adsorbed CHOH on Mo(110) with preadsorbed N(CH3)2 at 2.7 per nm², surface cell area 1.12 nm²; rev-vdW-DF2; nearest-neighbour C_ads–Mo_surf distance 2.10 Å; nearest-neighbour H_ads–Mo_surf distance 2.06 Å; nearest-neighbour O_ads–Mo_surf distance 2.31 Å; intramolecular C–H bond length of the adsorbed species 1.16 Å; intramolecular C–O bond length of the adsorbed species 1.46 Å; intramolecular O–H bond length of the adsorbed species 0.98 Å